Simulation summary

formula & space group & method & volume [Å³/atom] \\
\hline
triclinic In2TeS5 & P1 & DFT-r2SCAN & 29.0 \\
monoclinic ZnPb2O2Br2 & C2/m & rVV10 & 22.3 \\